{"formula": "ordered Hf₀.₅Zr₀.₅O₂", "sg": "No. 7", "case": "nearest-neighbor Al_Hf–Sc_Hf pair, polar orthorhombic phase, Hf and Zr in alternate (001) planes, charge -1, spin 1/2, about C1 symmetry, nucleus: Zr with 7 O at 2.02 to 2.33 Å, 2.33 Å from the atom with the most spin", "xc": "HSE06", "remark": "this charge is never the stable one; the isotropic part is numerically unsure by about 3 MHz; the isotropic part lacks core polarization", "isotropic ⁹¹Zr hyperfine coupling a [MHz]": 5.10}
{"formula": "monoclinic ZrO₂", "sg": "No. 14", "case": "nearest-neighbor Ta_Zr–V_O pair, charge 0, spin 1/2, on the O site with 4 Zr at a mean 2.21 Å, about C1 symmetry, nucleus: Zr with 7 O at 2.05 to 2.27 Å, 3.42 Å from the atom with the most spin", "xc": "DD-PBE0 on HSE06 geometries", "remark": "hardly checked against measurements for such a metal; the isotropic part is numerically unsure by about 3 MHz; the isotropic part lacks core polarization", "isotropic ⁹¹Zr hyperfine coupling a [MHz]": -7.51}
{"formula": "zircon-type ZrSiO₄", "case": "nearest-neighbor Al_Si–F_O pair, charge -1, spin 1/2, about Cs symmetry, nucleus: Zr with 7 O at 2.16 to 2.34 Å and 1 F at 2.25 Å, with the most spin", "xc": "DD-PBE0 on HSE06 geometries", "remark": "hardly checked against measurements for such a metal; much of the isotropic part may be the PAW potential's error; the isotropic part is numerically unsure by about 3 MHz; the orbital term is left out, and may be large; the isotropic part lacks core polarization", "isotropic ⁹¹Zr hyperfine coupling a [MHz]": 186}